Computed values

## GaAlAs2 [P3m1]
r²SCAN results
electron effective mass m*: 0.14 m_0